Electrons in Mo1 S4 Se4 W3 [P-6m2] was studied in HSE06 + SOC, where its thermopower at 900 K for a doping level of 1e+18 cm⁻³ equals -577 uV/K, its thermopower at 900 K for a doping level of 1e+19 cm⁻³ equals -411 uV/K, its thermopower at 900 K for a doping level of 1e+20 cm⁻³ equals -220 uV/K and its thermopower at 900 K for a doping level of 1e+21 cm⁻³ equals -93 uV/K.